According to r²SCAN, Ca₂HfSnN₄ in P2/m (calculated at 600 K) has a phononic part of the thermal conductivity for heat flow along the crystallographic a axis of 3.9 W m⁻¹ K⁻¹, a lattice thermal conductivity along the b axis of 5.4 W m⁻¹ K⁻¹ and a κ_lat (c axis) of 3.1 W m⁻¹ K⁻¹.
At the r²SCAN level, moganite (SiO2) in C2/c (at 600 K) shows a lattice thermal conductivity (k_L) of 3.2 W m⁻¹ K⁻¹, a κ_lat without phonon-isotope scattering of 3.2 W m⁻¹ K⁻¹, a lattice thermal conductivity including grain-boundary scattering (100 nm grains) of 2.9 W m⁻¹ K⁻¹, a phononic thermal diffusivity of 1.2 mm²/s, a volumetric heat capacity at constant volume of 2.72 MJ/(m³ K) and a heat-capacity-weighted anharmonic phonon linewidth as a percentage of frequency of 4.2.
According to r²SCAN, BaGeIrO₆ in P312 (calculated at 300 K) has a phononic part of the thermal conductivity for heat flow along the crystallographic a axis of 6.6 W m⁻¹ K⁻¹, a lattice thermal conductivity along the b axis of 6.6 W m⁻¹ K⁻¹ and a κ_lat (c axis) of 3.5 W m⁻¹ K⁻¹.
At the r²SCAN level, Cu₂ZnSiTe₂S₂ in C2 (calculated at 300 K) shows a lattice thermal conductivity (k_L) of 5.9 W m⁻¹ K⁻¹, a κ_lat without phonon-isotope scattering of 6.0 W m⁻¹ K⁻¹, a lattice thermal conductivity including grain-boundary scattering (100 nm grains) of 2.5 W m⁻¹ K⁻¹, a phononic thermal diffusivity of 3.4 mm²/s, a volumetric heat capacity at constant volume of 1.74 MJ/(m³ K) and a heat-capacity-weighted anharmonic phonon linewidth as a percentage of frequency of 2.4.
According to r²SCAN, 2H-CuScO₂ (calculated at 300 K) has a lattice thermal conductivity (k_L) of 25 W m⁻¹ K⁻¹, a κ_lat without phonon-isotope scattering of 25 W m⁻¹ K⁻¹, a lattice thermal conductivity including grain-boundary scattering (100 nm grains) of 13 W m⁻¹ K⁻¹, a phononic thermal diffusivity of 9.7 mm²/s, a volumetric heat capacity at constant volume of 2.56 MJ/(m³ K) and a heat-capacity-weighted anharmonic phonon linewidth as a percentage of frequency of 1.4.
According to r²SCAN+rVV10, Th3Bi4 in I-43d (at 600 K) has a lattice thermal conductivity (k_L) of 1.2 W m⁻¹ K⁻¹, a κ_lat without phonon-isotope scattering of 1.2 W m⁻¹ K⁻¹, a lattice thermal conductivity including grain-boundary scattering (100 nm grains) of 1.1 W m⁻¹ K⁻¹, a phononic thermal diffusivity of 0.96 mm²/s, a volumetric heat capacity at constant volume of 1.30 MJ/(m³ K) and a heat-capacity-weighted anharmonic phonon linewidth as a percentage of frequency of 1.8.
At the r²SCAN level, MgZnZrO4 in Imma (at 600 K) shows a lattice thermal conductivity (k_L) of 4.9 W m⁻¹ K⁻¹, a κ_lat without phonon-isotope scattering of 4.9 W m⁻¹ K⁻¹, a lattice thermal conductivity including grain-boundary scattering (100 nm grains) of 3.5 W m⁻¹ K⁻¹, a phononic thermal diffusivity of 1.5 mm²/s, a volumetric heat capacity at constant volume of 3.29 MJ/(m³ K) and a heat-capacity-weighted anharmonic phonon linewidth as a percentage of frequency of 5.3.
According to r²SCAN, Heusler Co₂FeGe in Fm3̄m (calculated at 600 K) (remark: metallic, and in good metals electrons carry most of the heat; the lattice part leaves out scattering by electrons, so may be too high) has a lattice thermal conductivity (k_L) of 13 W m⁻¹ K⁻¹, a κ_lat without phonon-isotope scattering of 13 W m⁻¹ K⁻¹, a lattice thermal conductivity including grain-boundary scattering (100 nm grains) of 11 W m⁻¹ K⁻¹, a phononic thermal diffusivity of 3.7 mm²/s, a volumetric heat capacity at constant volume of 3.49 MJ/(m³ K) and a heat-capacity-weighted anharmonic phonon linewidth as a percentage of frequency of 1.1.